Computed values

Calculations on the VW4Ge2Si (411) surface [I4/mcm] with GGA-PBEsol yield a specific surface energy of 2.48 J m⁻².
With r²SCAN, we obtain for the Na11Sb3S16 (112) surface [P1] a specific surface energy of 0.23 J m⁻².
With r²SCAN, we obtain for the Zr2BN (0001) surface [R-3m] a specific surface energy of 2.28 J m⁻².
With r²SCAN, we obtain for Li7Zn8N8 (lithium zinc nitride) [F-43m] an incompressibility of 129 GPa.
Calculations on Li2MgSiTe4 [I-42m] with r2SCAN+rVV10 yield an incompressibility of 31 GPa.
Calculations on AlTi6O3 (aluminum titanium oxide) [I4mm] with r²SCAN yield a mean atomic volume of 12.5 A^3/atom.
Calculations on VCoAs (vanadium cobalt arsenide) [Pnma] with a learned potential, on slabs that it relaxed and DFT didn't yield an average surface energy of the equilibrium crystal shape from slabs relaxed with a machine-learned potential rather than DFT of 2.06 J m⁻², a surface area share of the dominant form in the equilibrium morphology (slabs relaxed by ML potential, not DFT) of 33 %, a flatness of the Wulff construction from slabs optimized with a machine-learned interatomic potential and not with DFT of 1.04, a Wulff shape elongation (MLIP-relaxed slabs, no DFT relaxation) of 1.06 and a Wulff shape sphericity (MLIP-relaxed slabs, no DFT relaxation) of 0.95.
Calculations on MgAl2GeN4 [I-42m] with HSE yield a calculated electronic band gap of 4.71 eV.
With r²SCAN, we obtain for the W-Pd compound WPd12 [Im-3] a mean atomic volume of 15.5 A^3/atom.
Calculations on Cd3Te2S [P3m1] with r2SCAN+rVV10 yield a calculated smallest direct gap of 0.54 eV.
Calculations on SrTh3CN3 [I4/mmm] with HSE yield a calculated electronic band gap of 0.00 eV.
With the study of adsorption in HSE06+D4 (starting from r2SCAN's structures), we obtain for the (010) surface of NbMoBC [Cmcm] a H adsorption energy (HSE06+D4) of 0.05 eV.
With r²SCAN, we obtain for Nb4MoGe5Sb5 [P4/nmm] a mean atomic volume of 19.0 A^3/atom.
With r²SCAN, we obtain for Cu4GeSe4 [R3m] a shear modulus of 24 GPa and an E of 62 GPa.
With r²SCAN, we obtain for the Sc-Nb-Fe-Al compound ScNbFeAl3 [Cm] a shear modulus of 94 GPa and an E of 226 GPa.
Calculations on ordered Mg0.8Zn0.2O [C2/m] with r2SCAN+U, scaled to measurement yield a Mn²⁺ emission energy (r2SCAN+U) of 1.69 eV.